Calculated properties

Task: estimate the r2SCAN on HSE06 geometries result for zinc substituting for yttrium in cubic O3Y2 [Ia-3, No. 206] (charge 0, spin 1/2, on the Y site with 6 O at a mean 2.28 Å, about C1 symmetry, nucleus: O with 3 Y at 2.26 to 2.37 Å, with the most spin) (remark: a lower, rearranged state exists).
Answer: ¹⁷O quadrupolar coupling constant CQ -13.1 MHz and net unpaired spin inside the atomic Voronoi polyhedron 0.734 electrons

Task: estimate the r²SCAN result for W migration by the vacancy mechanism in ScAl [Pm-3m] (on Al's site, paired with a vacancy of Al).
Answer: Bader charge of W in the lowest-energy configuration -2.03 e, magnetic moment of W in the lowest-energy state 0 μ_B, relaxation volume in the lowest-energy state -3.7 Å3, minimum W-Sc distance in the ground state 2.89 Å and minimum W-Al distance in the ground state 3.27 Å